Calculated properties

crystal	symmetry	method	result
triclinic NbLi<sub>4</sub>KO<sub>5</sub>	#2	DFT (r2SCAN)	electrons per atom (filled shells, K 3p) 6.0; band centre from the valence band top (filled shells, K 3p) -12.51 eV; electrons per atom (filled shells, Nb 4d) 2.6; band centre from the valence band top (filled shells, Nb 4d) -3.26 eV; electrons per atom (filled shells, O 2p) 5.2; band centre from the valence band top (filled shells, O 2p) -1.78 eV
FeTh8S17	C2/m	DFT (r2SCAN)	electrons per atom (filled shells, Fe 3d) 6.3; band centre from the valence band top (filled shells, Fe 3d) -3.19 eV; electrons per atom (filled shells, Th 6d) 2.2; electrons per atom (filled shells, Th 5f) 0.6; band centre from the valence band top (filled shells, Th 5f) -2.62 eV; electrons per atom (filled shells, S 3p) 4.6
rhombohedral RhEuSr<sub>3</sub>O<sub>6</sub>	#167	DFT (r2SCAN)	electrons per atom (filled shells, O 2p) 5.1; band centre from the valence band top (filled shells, O 2p) -2.88 eV
trigonal TaCrLaO<sub>6</sub>	#163	r2SCAN+U	electrons per atom (filled shells, Ta 5d) 2.3; band centre from the valence band top (filled shells, Ta 5d) -4.27 eV; electrons per atom (filled shells, O 2p) 4.8; band centre from the valence band top (filled shells, O 2p) -2.84 eV
K3Lu(PO4)2	P21/m	DFT (r2SCAN)	electrons per atom (filled shells, K 3p) 6.0; band centre from the valence band top (filled shells, K 3p) -11.40 eV; electrons per atom (filled shells, Lu 5d) 1.2; band centre from the valence band top (filled shells, Lu 5d) -3.45 eV; electrons per atom (filled shells, Lu 4f) 14; band centre from the valence band top (filled shells, Lu 4f) -2.04 eV
orthorhombic ZnPt<sub>2</sub>Ba<sub>2</sub>	#71	DFT (r2SCAN)	electrons per atom (filled shells, Ba 5p) 6.0; band centre from the Fermi level (filled shells, Ba 5p) -13.99 eV; electrons per atom (filled shells, Pt 5d) 9.4; band centre from the Fermi level (filled shells, Pt 5d) -3.03 eV; electrons per atom (filled shells, Zn 3d) 10; band centre from the Fermi level (filled shells, Zn 3d) -7.47 eV
rhombohedral La(HCO<sub>2</sub>)<sub>3</sub>	#160	DFT (r2SCAN)	electrons per atom (filled shells, La 5d) 1.1; band centre from the valence band top (filled shells, La 5d) -3.63 eV; electrons per atom (filled shells, La 4f) 0.2; band centre from the valence band top (filled shells, La 4f) -2.40 eV; electrons per atom (filled shells, H 1s) 0.8; band centre from the valence band top (filled shells, H 1s) -5.34 eV
cubic MgPb<sub>2</sub>TeO<sub>6</sub>	-	DFT (r2SCAN)	electrons per atom (filled shells, Te 5p) 1.2; band centre from the valence band top (filled shells, Te 5p) -5.38 eV; electrons per atom (filled shells, O 2p) 5.1; band centre from the valence band top (filled shells, O 2p) -2.24 eV
tetragonal Cr<sub>4</sub>BiAgO<sub>14</sub>	#79	DFT (r2SCAN)	electrons per atom (filled shells, Cr 3d) 3.9; band centre from the valence band top (filled shells, Cr 3d) -4.22 eV; electrons per atom (filled shells, O 2p) 4.6; band centre from the valence band top (filled shells, O 2p) -2.82 eV
rhombohedral Y<sub>6</sub>Se<sub>3</sub>S<sub>2</sub>	#166	r2SCAN+rVV10	electrons per atom (filled shells, Y 4d) 2.2; electrons per atom (filled shells, Se 4p) 4.6; band centre from the Fermi level (filled shells, Se 4p) -5.27 eV; electrons per atom (filled shells, S 3p) 4.6; band centre from the Fermi level (filled shells, S 3p) -5.45 eV
monoclinic C<sub>16</sub>H<sub>13</sub>Br<sub>2</sub>ClN<sub>2</sub>O<sub>3</sub>	#4	r2SCAN+rVV10	electrons per atom (filled shells, C 2p) 2.7; band centre from the valence band top (filled shells, C 2p) -4.95 eV; electrons per atom (filled shells, H 1s) 0.7; band centre from the valence band top (filled shells, H 1s) -5.55 eV; electrons per atom (filled shells, O 2p) 4.5; band centre from the valence band top (filled shells, O 2p) -3.49 eV
orthorhombic CrMo<sub>4</sub>W<sub>4</sub>	#69	DFT (r2SCAN)	electrons per atom (filled shells, W 5d) 4.9; band centre from the Fermi level (filled shells, W 5d) -3.11 eV; electrons per atom (filled shells, Mo 4d) 5.2; band centre from the Fermi level (filled shells, Mo 4d) -3.07 eV; electrons per atom (filled shells, Cr 3d) 5.1; band centre from the Fermi level (filled shells, Cr 3d) -2.26 eV
monoclinic Rh<sub>2</sub>NbZr<sub>6</sub>	#12	DFT (r2SCAN)	electrons per atom (filled shells, Zr 4d) 3.0; band centre from the Fermi level (filled shells, Zr 4d) -1.75 eV; electrons per atom (filled shells, Nb 4d) 4.4; band centre from the Fermi level (filled shells, Nb 4d) -1.31 eV; electrons per atom (filled shells, Rh 4d) 8.3; band centre from the Fermi level (filled shells, Rh 4d) -3.01 eV
orthorhombic Sn<sub>3</sub>ZnBa<sub>2</sub>	#69	DFT (r2SCAN)	electrons per atom (filled shells, Sn 5p) 3.5; band centre from the Fermi level (filled shells, Sn 5p) -2.43 eV
hexagonal SnAlTi<sub>4</sub>N<sub>2</sub>	#187	DFT (r2SCAN)	electrons per atom (filled shells, Ti 3d) 2.8; band centre from the Fermi level (filled shells, Ti 3d) -2.59 eV; electrons per atom (filled shells, Al 3p) 2.3; band centre from the Fermi level (filled shells, Al 3p) -2.88 eV; electrons per atom (filled shells, Sn 5s) 1.4; band centre from the Fermi level (filled shells, Sn 5s) -8.23 eV
monoclinic Al<sub>2</sub>Ga<sub>2</sub>Ag<sub>5</sub>	#12	DFT (r2SCAN)	electrons per atom (filled shells, Ag 4d) 9.8; band centre from the Fermi level (filled shells, Ag 4d) -5.36 eV; electrons per atom (filled shells, Ga 4s) 1.2; band centre from the Fermi level (filled shells, Ga 4s) -6.25 eV; electrons per atom (filled shells, Ga 4p) 2.3; band centre from the Fermi level (filled shells, Ga 4p) -4.10 eV
orthorhombic SnGaPtCa	#36	DFT (r2SCAN)	electrons per atom (filled shells, Pt 5d) 9.1; band centre from the Fermi level (filled shells, Pt 5d) -3.72 eV; electrons per atom (filled shells, Ga 4s) 1.3; band centre from the Fermi level (filled shells, Ga 4s) -6.46 eV; electrons per atom (filled shells, Ga 4p) 2.4; band centre from the Fermi level (filled shells, Ga 4p) -3.23 eV
SrIr2In9	P6/mmm	DFT (r2SCAN)	electrons per atom (filled shells, Ir 5d) 8.1; band centre from the Fermi level (filled shells, Ir 5d) -3.19 eV; electrons per atom (filled shells, In 5s) 1.1; band centre from the Fermi level (filled shells, In 5s) -6.02 eV; electrons per atom (filled shells, In 5p) 2.1; band centre from the Fermi level (filled shells, In 5p) -3.67 eV
C7H9AuCl2N	C2/m	r2SCAN+rVV10	electrons per atom (filled shells, N 2p) 3.6; band centre from the valence band top (filled shells, N 2p) -5.21 eV; electrons per atom (filled shells, H 1s) 0.7; band centre from the valence band top (filled shells, H 1s) -4.94 eV; electrons per atom (filled shells, Au 5d) 9.3; band centre from the valence band top (filled shells, Au 5d) -2.93 eV
rhombohedral Ba<sub>3</sub>BiB<sub>3</sub>O<sub>9</sub>	#148	DFT (r2SCAN)	electrons per atom (filled shells, Ba 5p) 5.9; band centre from the valence band top (filled shells, Ba 5p) -11.10 eV; electrons per atom (filled shells, Bi 6s) 1.8; band centre from the valence band top (filled shells, Bi 6s) -8.35 eV; electrons per atom (filled shells, Bi 6p) 1.3; band centre from the valence band top (filled shells, Bi 6p) -4.50 eV
orthorhombic Al<sub>5</sub>Pd<sub>3</sub>Ca	#63	DFT (r2SCAN)	electrons per atom (filled shells, Pd 4d) 9.4; band centre from the Fermi level (filled shells, Pd 4d) -4.01 eV; electrons per atom (filled shells, Al 3p) 2.3; band centre from the Fermi level (filled shells, Al 3p) -3.48 eV
monoclinic RhCuKBr<sub>6</sub>	#5	r2SCAN+U+rVV10	electrons per atom (filled shells, K 3p) 6.0; band centre from the valence band top (filled shells, K 3p) -12.71 eV; electrons per atom (filled shells, Cu 3d) 9.5; band centre from the valence band top (filled shells, Cu 3d) -3.59 eV; electrons per atom (filled shells, Rh 4d) 7.8; band centre from the valence band top (filled shells, Rh 4d) -2.05 eV
FeB-type CuY	-	DFT (r2SCAN)	electrons per atom (filled shells, Y 4d) 2.2; band centre from the Fermi level (filled shells, Y 4d) -1.89 eV; electrons per atom (filled shells, Cu 3d) 9.7; band centre from the Fermi level (filled shells, Cu 3d) -3.44 eV
orthorhombic CdHgTe<sub>2</sub>	#62	r2SCAN+rVV10	electrons per atom (filled shells, Te 5p) 4.9; band centre from the valence band top (filled shells, Te 5p) -2.14 eV
orthorhombic Ru<sub>2</sub>Nd<sub>3</sub>Ge<sub>2</sub>	#57	DFT (r2SCAN)	electrons per atom (filled shells, Ge 4p) 2.9; band centre from the Fermi level (filled shells, Ge 4p) -2.58 eV
orthorhombic In<sub>2</sub>Au<sub>2</sub>Y<sub>3</sub>	#65	DFT (r2SCAN)	electrons per atom (filled shells, In 5p) 2.3; band centre from the Fermi level (filled shells, In 5p) -2.08 eV
TlAgMgCl6	P-31c	r2SCAN+rVV10	electrons per atom (filled shells, Tl 6s) 1.1; band centre from the valence band top (filled shells, Tl 6s) -6.67 eV; electrons per atom (filled shells, Tl 6p) 1.3; electrons per atom (filled shells, Ag 4d) 9.9; band centre from the valence band top (filled shells, Ag 4d) -1.51 eV; electrons per atom (filled shells, Cl 3p) 5.5
cubic ScPtRa<sub>2</sub>O<sub>6</sub>	#225	DFT (r2SCAN)	electrons per atom (filled shells, Pt 5d) 7.4; band centre from the Fermi level (filled shells, Pt 5d) -4.48 eV; electrons per atom (filled shells, Sc 3d) 1.3; band centre from the Fermi level (filled shells, Sc 3d) -3.14 eV; electrons per atom (filled shells, O 2p) 5.1; band centre from the Fermi level (filled shells, O 2p) -2.54 eV
cubic SnVFe<sub>2</sub>	#225	DFT (r2SCAN)	electrons per atom (filled shells, Fe 3d) 6.9; band centre from the Fermi level (filled shells, Fe 3d) -2.46 eV; electrons per atom (filled shells, V 3d) 4.0; band centre from the Fermi level (filled shells, V 3d) -2.12 eV; electrons per atom (filled shells, Sn 5s) 1.3; band centre from the Fermi level (filled shells, Sn 5s) -9.22 eV
cubic Co<sub>4</sub>Y<sub>3</sub>Ge<sub>4</sub>	#217	DFT (r2SCAN)	electrons per atom (filled shells, Ge 4p) 3.1; band centre from the Fermi level (filled shells, Ge 4p) -3.45 eV
orthorhombic Ta<sub>2</sub>Bi<sub>2</sub>SrO<sub>9</sub>	#41	DFT (r2SCAN)	electrons per atom (filled shells, O 2p) 5.0; band centre from the valence band top (filled shells, O 2p) -2.31 eV
MgSnSi2O6	C2/c	DFT (r2SCAN)	electrons per atom (filled shells, Sn 5s) 1.6; band centre from the valence band top (filled shells, Sn 5s) -3.61 eV; electrons per atom (filled shells, Sn 5p) 1.1; band centre from the valence band top (filled shells, Sn 5p) -3.53 eV; electrons per atom (filled shells, Si 3p) 0.9; band centre from the valence band top (filled shells, Si 3p) -5.92 eV